{"formula": "TaPd2", "sg": "Cmcm", "xc": "SOGGA", "formation enthalpy [eV/atom]": -0.46}